DFT results

one-shot HSE06 on r2SCAN+rVV10 orbitals and geometries predicts that a free-standing (100) film of 2 cation layers cut from polar orthorhombic (Pca21) HfO2 (polar axis c, with 2 H2O taken up on each face per 25 Å² cell) (remark: not checked against measurements) has a relative energy (references: bulk monoclinic P21/c and free H<sub>2</sub>O, 0 K) of 91.4 meV per cation and a polymorph energy of the bulk from which the slab was cut, measured from the monoclinic (P21/c) bulk of 71.9 meV per cation.
LDA on r2SCAN+rVV10 geometries predicts that a free-standing (100) slab of monoclinic (P21/c) Hf<sub>0.5</sub>Zr<sub>0.5</sub>O<sub>2</sub> with 6 cation layers (alternating Hf/Zr layers, coverage of 1 H<sub>2</sub>O per 27 Å² surface cell on each side) (remark: not checked against measurements) has a relative energy (references: bulk monoclinic P21/c and free H<sub>2</sub>O, 0 K) of 189.2 meV per cation.
LDA on r2SCAN+rVV10 geometries predicts that a free-standing (011) slab of monoclinic (P21/c) ZrO<sub>2</sub> with 8 cation layers (H<sub>2</sub>O coverage of 5 per 38 Å² on each side) (remark: not checked against measurements) has a relative energy (references: bulk monoclinic P21/c and free H<sub>2</sub>O, 0 K) of -435.4 meV per cation.